Compound; Symmetry; System; Functional; Remark; Result
SiMe3(NMe2) adsorbed on bare rutile SnO2(110); -; not dissociated, surface concentration 0.78E14 cm-2; r²SCAN+rVV10; at best metastable, as a reacted form is lower in r2SCAN+rVV10; "deformation energy of the surface 0.56 eV; adsorbate distortion energy 0.55 eV; interaction energy between the deformed adsorbate and the deformed surface -2.93 eV; non-local dispersion part of the adsorption energy -0.66 eV"
gaseous MoO2Cl(OEt); -; name: chloro(ethoxo)dioxomolybdenum; ωB97M-V//ωB97X-D3(BJ); -; "O 2p AO contribution to the ionized MO (vertical ionization) 71 %; C 2p AO contribution to the ionized MO (vertical ionization) 13 %; Cl 3p AO contribution to the ionized MO (vertical ionization) 6 %; H 1s AO contribution to the ionized MO (vertical ionization) 6 %; r_rms of the orbital vacated on vertical ionisation 1.9 angstrom"
CH3NH_ads → CH3_ads + NH_ads on ScSi(010) (Sc/Si-term., c < a < b); -; -; RPBE//rev-vdW-DF2; -; activation energy from the adsorbed reactant 1.94 eV
splitting of chemisorbed CHNH2 into adsorbed CHNH and a hydrogen adatom on Si-terminated Mo3Si(110); -; -; harmonic transition-state theory on r²SCAN+rVV10//rev-vdW-DF2; the same calculation in rev-vdW-DF2 missed its lab check on barriers; "log10 of the forward rate coefficient in s⁻¹ at 200 °C 1.9; log10 of the forward rate coefficient in s⁻¹ at 300 °C 3.9; log10 of the forward rate coefficient in s⁻¹ at 400 °C 5.4; log10 of the reverse rate coefficient in s⁻¹ per surface site at 300 °C, for unit coverages of the reacting species 5.8"
gas-phase dissociative electron attachment e⁻ + SiPhF2 → SiPhF⁻ + F; -; -; r²SCAN-D4//ωB97X-D3(BJ); not checked against measurements; thermochemical reaction threshold ΔE(0 K) 4.21 eV
adlayer of AlCl on the Al termination of RuAl(100); -; simulation cell of 1.07 nm² in the surface plane; RPBE//rev-vdW-DF2; not checked against measurements; "mean adsorption energy per adsorbate at 0.9 per nm² (negative values mean binding) -1.08 eV; mean adsorption energy per adsorbate at 3.7 per nm² (negative values mean binding) -1.72 eV; mean adsorption energy per adsorbate at 4.7 per nm² (negative values mean binding) -1.67 eV; mean adsorption energy per adsorbate at 5.6 per nm² (negative values mean binding) -1.60 eV; mean adsorption energy per adsorbate at 6.5 per nm² (negative values mean binding) -1.59 eV; mean adsorption energy per adsorbate at 8.4 per nm² (negative values mean binding) -1.36 eV"
clean Ru(0001); -; C atom (bonded to 2 N, and to 3 Ru of the surface) of intact adsorbed 1,3-dimethylimidazol-2-ylidene, surface coverage 0.99 nm⁻²; PBEsol ΔSCF on r²SCAN+rVV10 geometries; not checked against measurements; core-level C 1s binding-energy shift (relative to C bonded to 2 N in gaseous IMe, after adding the adsorbate-free surface's work function) 0.45 eV
Ga–N bond cleavage in Ga(OH)2(H2O)-NHGa(OH)2(H2O) (a cluster model of GaN) by HF in aqueous solution; -; pathway with the entering group first bound to the metal, at 1 M etchant with 3 more explicit waters; ωB97M-V/C-PCM//B3LYP-D4; "this method missed its lab check; the change with temperature is unreliable; the metal has fewer neighbors than in many solids, so may react far more easily than its film; the metal may hold too few waters; ωB97M-V's barriers on metals are below measured ones; forms with a further bridge, which can be much lower, were left out"; base-10 logarithm of the per-bond Eyring rate in s⁻¹ at 80 °C and an etchant concentration of 1 mol L⁻¹ 7.5
surface reaction SiClI_ads → SiCl_ads + I_ads on CoSi(100), Co/Si termination; -; -; harmonic transition-state theory on optB88-vdW//rev-vdW-DF2; the same calculation in rev-vdW-DF2 missed its lab check on barriers; "log10 of the forward rate coefficient in s⁻¹ at 200 °C 10.5; log10 of the forward rate coefficient in s⁻¹ at 300 °C 10.9; log10 of the forward rate coefficient in s⁻¹ at 400 °C 11.1; log10 of the reverse rate coefficient in s⁻¹ per surface site at 300 °C, for unit coverages of the reacting species 11.0"
F_O in a-InGaZnO4 (cooling rate 270 K/ps); -; EF = E_CBM, chemical potentials from ½F2 and ½O2, O site with bonds of 1.88 Å to Ga, 2.08 and 2.36 Å to In and 2.28 Å to Zn before substitution; DD-PBE0; "a learned potential made the glass; not checked against measurements; one site in one model"; defect formation energy, q = +1 -0.41 eV
gas-phase fragmentation of NHF⁺ to H⁺ and neutral NF; -; -; ωB97M-V//ωB97X-D3(BJ); "not checked against measurements; a ground state's spin is unsure"; dissociation energy at 0 K 4.99 eV
4H-silicon carbide; -; B-B pair (BC–BSi), 4H polytype, charge -1, spin 1/2, on the hexagonal site of Si and the quasi-cubic site of C, about Cs symmetry, nucleus: Si with 4 C at 1.88 to 1.90 Å, 4.65 Å from the atom with the most spin, mean of 2 alike; r²SCAN on HSE06 geometries; the isotropic part lacks core polarization; "isotropic hyperfine constant a(²⁹Si) -24.2 MHz; A_dip(²⁹Si) (A∥ = A_iso + 2A_dip) -3.85 MHz"
am-Ga2O3; -; "O atom (bonded to 4 Ga; to 3 Ga without the defect; 2.88 Å from the defect) at an O vacancy (charge +2; the missing O was bonded to 3 Ga; nearest metals Ga at 2.3 Å, Ga at 2.4 Å, Ga at 2.7 Å, Ga at 3.0 Å and Ga at 3.3 Å)"; DFT (r2SCAN); "such values missed their lab check; a learned potential made the glass; the sign means little, as η is near 1"; "C_Q(¹⁷O) 2.20 MHz; quadrupolar asymmetry 0.99"
Sr3Ti2O7 in the Ruddlesden-Popper structure; -; (001) film clamped to the lattice of LaNiO3, space group Ccce, the ideal Ruddlesden-Popper cell's axes a ≤ b; DFT (PBEsol); not checked against measurements; "cell parameter a 3.796 angstrom; unit-cell dimension b 3.796 angstrom; lattice constant c 20.652 angstrom; cell volume divided by the number of formula units 148.76 Å³; average bond angle at anions shared by neighboring octahedra 170.1 deg"
Al(N(CH3)2)(iPr-amd) adsorbed on Al-terminated θ-CuAl2(001); -; iPr-amd: N,N'-diisopropylacetamidinate; rev-vdW-DF2; -; "shortest Al(adsorbate)–Al(surface) bond length 2.64 angstrom; shortest interfacial N–Al bond, adsorbate N to surface Al 2.03 angstrom; length of the Al–C bond in the adsorbed state 2.38 angstrom; maximum C-C bond length within the adsorbate 1.53 angstrom; r_max(Al–N), adsorbate-internal bonds 1.96 angstrom; r_max(C–N), adsorbate-internal bonds 1.48 angstrom"
SiO2 on the polar planes of SiC (4H polytype); -; "C atom (bonded to 1 H at 1.09 Å and 3 Si at 1.86 Å; 0.8 Å into the 4H-SiC from the interface at the C face (000-1) of 4H-SiC) in a stack"; r²SCAN ΔSCF on HSE06 geometries; "atoms' shifts narrowly missed their lab check; one small model of the interface"; C 1s chemical shift from the average binding energy in the bulk-like region of the 4H-SiC 0.21 eV
bare NiSi(010), in the setting Pnma, whose b is the shortest axis; -; F atom (bonded to Si of the surface) of reacted hexafluorobutadiene (split into C4F5 (on Ni and Si) and F (on Si)), coverage 0.89 per nm²; RPBE ΔSCF on r²SCAN+rVV10 geometries; "its lab check passed, but had no case like this; the thin slab distorts; the surface is metastable, as it has a lower form; other products may be lower"; F 1s BE (vs. EF, one-point calibration to experiment) 684.91 eV
gas-phase dissociation TiCl2(NEtMe)⁻ → TiCl(NEtMe)⁻ (rearranged) + Cl; -; -; ωB97M-V//ωB97X-D3(BJ); not checked against measurements; dissociation energy at 0 K 5.39 eV
clean Ir(111); -; "C atom (in C2H6ClSi; bonded to 3 H and Si; one of 2 alike) of reacted SiMe2Cl2 (split into C2H6ClSi (on Ir) and Cl (on Ir)), surface coverage 0.98 nm⁻²"; RPBE ΔSCF on r²SCAN+rVV10 geometries; "not checked against measurements; other products may be lower"; core-level C 1s binding-energy shift (relative to C bonded to 3 H and Si in gaseous SiMe2Cl2, after adding the adsorbate-free surface's work function) -1.63 eV
HZO (HfZrO4); Pc, #7; interstitial Cr diffusion, an ordered alloy, path: the lowest for long-range travel along one line, charge 0; DFT (r2SCAN); "a change of spin could lower the barrier; a rival form or path lies close; not checked against measurements"; pressure derivative of the migration barrier, dE_m/dP 5.9 Å³
bare Cu(111); -; "surface Cu atom (bonded to 9 Cu, and to Cl and P of the adsorbate; 0.2 Å above the adsorbate-free surface's top heavy atom) beside reacted PCl3 (split into P (on Cu) and 3 × Cl (on Cu)), coverage 1.14 per nm²"; r²SCAN ΔSCF on r²SCAN+rVV10 geometries; "its lab check passed, but had no case like this; other products may be lower"; "Cu 2p3/2 BE (vs. EF, one-point calibration to experiment) 932.49 eV; ΔEB(Cu 2p3/2) relative to the substrate line -0.31 eV; ΔBE_initial(Cu 2p3/2) vs. substrate peak -0.43 eV; final-state contribution to the Cu 2p3/2 core-level shift relative to the substrate peak 0.12 eV"
aqueous Si–Ge cleavage reaction between OH⁻ and Si(OSiH3)2(GeH3)-GeH3 (a molecular model of SiGe with a native oxide overlayer); -; 3 added explicit waters, c(etchant) = 1 mol/L, along the associative path; LC-ωPBE-D3(BJ)/SMD//B3LYP-D4; "this method missed its lab check; ωB97M-V's barriers for Ge and SiGe are far above those from measured etch rates"; "ΔG‡ at 25 °C (maximum rise in G from the reactants or any prior minimum) 42.3 kJ mol⁻¹; base-10 logarithm of the per-bond Eyring rate in s⁻¹ at 25 °C and an etchant concentration of 1 mol L⁻¹ 5.4"
insertion channel of the gas-phase SiF2 + RhCl(CO)2 reaction leading to Rh(SiClF2)(CO)2; -; -; transition-state theory with Eckart tunneling on CCSD(T)//ωB97X-D3(BJ); "the same calculation in ωB97M-V missed its lab check on rates; in ωB97M-V at 300 °C it's limited by collisions, so only an upper bound; overstated, as the saddle lies below the reactants; may be far slower at low pressure; its basis overbinds saddles with such heavy atoms, so the barrier is probably too low"; "log10(k∞/cm³ molecule⁻¹ s⁻¹) at 100 °C -9.5; log10(k∞/cm³ molecule⁻¹ s⁻¹) at 200 °C -9.5; log10(k∞/cm³ molecule⁻¹ s⁻¹) at 300 °C -9.4; log10(k∞/cm³ molecule⁻¹ s⁻¹) at 400 °C -9.4"
clean Au(111); -; ordered monolayer of the alkyne C20H38 (R-C≡CH → RCC* + ½ H2, R = octadecyl); r²SCAN+rVV10 on rev-vdW-DF2 geometries; "this kind of calculation missed its lab check; without the herringbone reconstruction"; molecular areal density of lowest energy per molecule (candidates 3.92, 4.58 and 5.49) 3.92 molecules/nm²